Simulation summary

CuCPS [Pm, monoclinic] | RPA@r2SCAN | energy relative to the R3m ordering with 40% unlike pairs -26.60 meV atom⁻¹
sodium bismuth sulfide [Cm, monoclinic] | r2SCAN meta-GGA | energy relative to the R3m ordering with 40% unlike pairs 74.35 meV atom⁻¹
BaSrLa2N2O2 [R3m, rhombohedral], ordering with R3m symmetry, 10% of pairs unlike | SevenNet-l3i5 (machine-learned potential) | energy relative to the R3m ordering with 40% unlike pairs 46.56 meV atom⁻¹
MgCd2ZnTe4 [R3m, rhombohedral], ordering with R3m symmetry, 10% of pairs unlike | GAM (remark: doubtful: it includes the strain energy of another functional's geometry) | energy relative to the R3m ordering with 40% unlike pairs 0.385 meV atom⁻¹